orthorhombic Mn3Sc2 in Cmce, No. 64 by DFT (r2SCAN) -> compression modulus 57 GPa
rhombohedral O14SnTi3Y4 in R-3m, No. 166 by DFT (r2SCAN) -> compression modulus 198 GPa
orthorhombic AlBa2Mg in Imm2, No. 44 by DFT (r2SCAN) -> compression modulus 20 GPa
tetragonal AuBaMg2Zn in I4mm, No. 107 by DFT (r2SCAN) -> compression modulus 42 GPa
Pd8AlSi2 in C2/m by DFT (r2SCAN) -> compression modulus 171 GPa
trigonal Al2N2TaTi3 in P3m1, No. 156 by DFT (r2SCAN) -> compression modulus 182 GPa
orthorhombic Al3Ru in Cmcm, No. 63 by DFT (r2SCAN) -> compression modulus 138 GPa
perovskite CrO3Pu by r2SCAN+U -> compression modulus 196 GPa
rhombohedral MnTa2V3 in R-3m, No. 166 by DFT (r2SCAN) -> compression modulus 229 GPa
La4ZnGa2 in R-3m by DFT (r2SCAN) -> compression modulus 43 GPa
monoclinic AgS4TaTl2 in P2_1/c, No. 14 by r2SCAN+rVV10 -> compression modulus 31 GPa
cubic NNi2W3 in P4_132, No. 213 by DFT (r2SCAN) -> compression modulus 327 GPa
RbYbO2 in R-3m by DFT (r2SCAN) -> compression modulus 91 GPa
tetragonal Ge2Ni2Y in I4/mmm, No. 139 by DFT (r2SCAN) -> compression modulus 130 GPa
cubic CoGaNbRh in F-43m, No. 216 by DFT (r2SCAN) -> compression modulus 208 GPa
trigonal Mg3Ni2Rh in P-3m1, No. 164 by DFT (r2SCAN) -> compression modulus 109 GPa
cubic Ca3Ir4Sn4 in I-43m, No. 217 by DFT (r2SCAN) -> compression modulus 111 GPa
CaMgSb2 in Pnma by r2SCAN+rVV10 -> compression modulus 40 GPa
tetragonal FeTa5 in P4/mmm, No. 123 by DFT (r2SCAN) -> compression modulus 200 GPa
monoclinic AlFO4S in C2/c, No. 15 by DFT (r2SCAN) -> compression modulus 92 GPa
CuZn2GaTe4 in I-42m by r2SCAN+rVV10 -> compression modulus 55 GPa
tetragonal GdPd2Si2 in I4/mmm, No. 139 by DFT (r2SCAN) -> compression modulus 139 GPa
Pt8Ag in P-31m by DFT (r2SCAN) -> compression modulus 250 GPa
cubic CaGaScZn in F-43m, No. 216 by DFT (r2SCAN) -> compression modulus 59 GPa